Simulation summary

a-InGaZnO4, reaction In-O + H2O → In-OH + H-O of one molecule with one In-O bond, at one 2.27 Å bond picked as typical, with the attacked In bonded to 6 O, and the leaving O to 2 Ga, 1 Zn and 1 In at angles of 95°, 96° and 96° to the bond by r2SCAN on r2SCAN+rVV10 geometries (remark: barely checked against measurements; a learned potential made the glass; other bonds change too; probably about 0.2 eV too low, to judge by coupled cluster on molecules; the search is unsure in glasses with a metal; the attacked bond doesn't fully break; a higher saddle may lie on the way) -> transition-state energy (relative to the free gas and the empty glass) 1.47 eV